LaAg10Zn2 [Fmmm] was studied in r2SCAN meta-GGA, where its shear elastic modulus equals 24 GPa and its Young's modulus E equals 67 GPa.
Within r2SCAN meta-GGA, the (20-1) facet of ScMo2O6 [P2_1/c] is found to have an E_surf of 1.41 J m-2.
Zr5Sb3S [P6_3/mcm] was studied in r2SCAN meta-GGA, where its crystal density equals 7.51 g/cc, its E_hull (compound itself excluded from the hull) equals -6 meV atom⁻¹, its cohesion energy equals 5.40 eV per atom and its Fermi-level density of states equals 0.51 per eV per atom.
Within r²SCANh, N-phase sodium niobium oxide is found to have a high-frequency dielectric constant ε_∞ of 4.47, a lowest zone-center optical phonon frequency of 103 cm-1 and a max. Gamma-point phonon frequency (incl. LO/TO splitting) of 935 cm-1.
TiV3 [P4/nmm] was studied in r2SCAN meta-GGA, where its spin polarization P of the electric current (P < 0 for minority spin) equals 0.00 %, its lowest Drude plasma frequency in any crystal direction equals 2.34 eV, its largest principal value of the plasma frequency tensor equals 3.98 eV, its product of bulk resistivity and electron mean free path equals 10.5 10⁻¹⁶ Ω m², its resistivity × electron MFP, best axis equals 8.1 10⁻¹⁶ Ω m² and its product of bulk resistivity and mean free path along the least favourable axis equals 25.2 10⁻¹⁶ Ω m².
Within Boltzmann equation in the hybrid HSE06, cobalt arsenic sulfide [Pmn2_1] is found to have a relative coherence contribution to the lattice thermal conductivity at 300 K (BTE, HSE06) of 0.06 %, a κ_L anisotropy (max/min) at 300 K from the HSE06 phonon BTE of 1.26, a LTC in the most thermally resistive direction at 300 K from the phonon Boltzmann equation at the HSE06 level of 46.77 W/mK, a mean relative phonon linewidth at 300 K (BTE, HSE06) of 0.18 % and an average lattice thermal conductivity at 300 K (HSE06) of 53.1 W/mK.
scheelite-type CaMoO4 [I41/a] was studied in r²SCAN+rVV10, where its crystal density equals 4.34 g/cc, its E_hull (compound itself excluded from the hull) equals -207 meV atom⁻¹ and its cohesion energy equals 6.06 eV per atom. Measurements on CaMoO4 (I41/a) find a density of 4.23 g/cm³ (powellite, specific gravity of mineral).
Within r²SCAN+rVV10, MnIn6Bi2 [Amm2] is found to have a crystal density of 8.15 g/cc, an E_hull (compound itself excluded from the hull) of 83 meV atom⁻¹, a cohesion energy of 2.65 eV per atom and a Fermi-level density of states of 0.47 per eV per atom.
Within r2SCAN meta-GGA, Pd3Te2 [Cmcm] is found to have a width of the hyperbolic energy window of 0.00 eV, a chroma √(a*² + b*²) of 14, a lightness L* of 81, an a* (CIE 1976 L*a*b*) of 2, a color coordinate b* of 14 and a smallest eigenvalue of the plasma frequency tensor of 3.50 eV.
Within r2SCAN meta-GGA, CaAl2Si2-type BaCd2As2 is found to have a net magnetization of 0.00 μ_B/atom.
Within r²SCAN+U, ZnMnSnO4 [P4_122] (remark: without scattering by spins) is found to have a lattice thermal conductivity along the a axis at 300 K from the Boltzmann transport equation with r2SCAN+U of 6.07 W/mK, a κ_lat,b (300 K, BTE, r²SCAN+U) of 6.07 W/mK, a r²SCAN+U Boltzmann transport lattice thermal conductivity κ_lat along [001] at 300 K of 6.88 W/mK, a lattice thermal conductivity along the most conductive direction at 300 K (BTE, r2SCAN+U) of 6.88 W/mK and an average κ_L at 300 K without isotope scattering (r2SCAN+U, phonon BTE) of 6.38 W/mK.
Within DFT (PBEsol), Nd2IrAg [P2_1/m] (wavelength: 350, thickness: 10) is found to have a smallest eigenvalue of the plasma frequency tensor of 3.43 eV, a ratio of the second-largest to the largest principal plasma energy of 0.94, an optical reflectivity at a wavelength of 350 nm of 51 %, a −Re(ε)/Im(ε) at a wavelength of 350 nm of 0.245, a lightness L* of 77 and an a* (CIE 1976 L*a*b*) of -1.
Sc4Ni2C5 [Pmm2] was studied in r2SCAN meta-GGA, where its λ_ep⟨(ħω)²⟩ with the r²SCAN functional equals 709 meV² and its α²F-weighted log-average phonon energy from r2SCAN equals 36.8 meV.
Within r2SCAN meta-GGA, orthorhombic bismuth titanate [Aea2] is found to have an E_form of -2.29 eV per atom.
K2NaMnO4 [Fddd] was studied in r²SCAN+U, with HSE06's ε∞, where its static ε_r equals 9.4.
Within Meep, on r²SCAN, PaSc3Ru3 [R3m] (gap: HSE06) is found to have a best focus (BF) difference between two pitches on the photomask of 10.7 nm and a dense-line contrast of the mask of 92.0 %.